DFT results

crystal, symmetry, system, method, ionization potential (IP) [eV]
InAlS2, C2/m, "(110) surface, 10.1 Å film", r2SCAN meta-GGA, 4.95
SrV2O6, C2/m, "(110) surface, 6.7 Å slab", DFT-LDA, 6.72
ordered Cd0.25Hg0.75Se0.5Te0.5, R3m, "(11-20) surface, 8.9 Å slab", DFT-LDA, 5.32
CuAlSSe, Cc, "(010) surface, 11.5 Å slab", DFT (PBEsol), 5.47